Ti3Ir2NiInAl2 in Amm2
functional: GGA-PBEsol
calculated band gap: 0.00 eV

Ba2VSeS3 in P21
functional: GGA-PBEsol
calculated band gap: 0.00 eV

GaAlPdPtZr<sub>2</sub> in Amm2, No. 38
functional: r2SCAN+SOC
calculated band gap: 0.00 eV

ordered NpAs<sub>0.75</sub>P<sub>0.25</sub> in Im-3m, No. 229
functional: HSE
calculated band gap: 0.00 eV

PdTi<sub>2</sub>S<sub>6</sub> in P-1, No. 2
functional: HSE12
calculated band gap: 1.42 eV

Sc<sub>3</sub>GeN in P4/mbm, No. 127, (100)-oriented surface, 12.2 Å film
functional: r2SCAN+SOC
calculated band gap: 0.00 eV

CsRbLa2O4 in P-6m2, (11-20) surface, 7.4 Å film
functional: HSE
calculated band gap: 2.69 eV

Al<sub>6</sub>Pt<sub>2</sub>CaSr in Amm2, No. 38
functional: r2SCAN+SOC
calculated band gap: 0.00 eV

VTiO<sub>4</sub> in P2<sub>1</sub>/m, No. 11, (010)-oriented surface, 7.3 Å film
functional: HSE
calculated band gap: 2.40 eV

AlZnBa<sub>2</sub> in R3m, No. 160, (11-20)-oriented surface, 8.9 Å film
functional: HSE
calculated band gap: 0.00 eV

Ca3CuN2O in P4/mmm, (110) surface, 7.4 Å film
functional: HISS
calculated band gap: 0.00 eV

Al<sub>3</sub>Ru<sub>4</sub>W in I4/mmm, No. 139
functional: HSE
calculated band gap: 0.00 eV

Pd<sub>3</sub>V in P6<sub>3</sub>/mmc, No. 194, (0001)-oriented surface, 4.4 Å film
functional: HISS
calculated band gap: 0.00 eV

Cu<sub>2</sub>Pd<sub>6</sub>Ge in C2/m, No. 12
functional: HSE
calculated band gap: 0.00 eV

PtPd<sub>3</sub>Rh<sub>4</sub>O<sub>8</sub> in R-3m, No. 166
functional: r²SCAN
calculated band gap: 0.00 eV

HfSTe in Pm, No. 6
functional: HSE06+D3(BJ)
remark: doubtful: the smearing may have much effect on the result
calculated band gap: 0.00 eV